First-principles data

Calculations on the reaction Ru(PhEt)(chd)(g) + 5 CH3CH2OH(g) → Ru(s) + 5 CH3CHO(g) + 7 C2H4(g) (PhEt: ethylbenzene, chd: 1,3-cyclohexadiene) with rev-vdW-DF2 (remark: this method missed its lab check, putting depositions too far uphill) yield a ZPE-uncorrected reaction energy (electronic energies only) of 6.04 eV, a reaction free energy at 200 °C with each gas at 1 bar of 0.12 eV, a reaction free energy at 300 °C with each gas at 1 bar of -0.94 eV and a reaction free energy at 400 °C with each gas at 1 bar of -1.99 eV.

Calculations on the reaction Mo(PhMe)2(g) + 3 NH3(g) → Mo(s) + 11/2 C2H4(g) + 3 HCN(g) with optB88-vdW//rev-vdW-DF2 (remark: this method missed its lab check, putting depositions too far uphill) yield a ZPE-uncorrected reaction energy (electronic energies only) of 6.98 eV, a reaction free energy at 200 °C with each gas at 1 bar of 2.55 eV, a reaction free energy at 300 °C with each gas at 1 bar of 1.73 eV and a reaction free energy at 400 °C with each gas at 1 bar of 0.93 eV.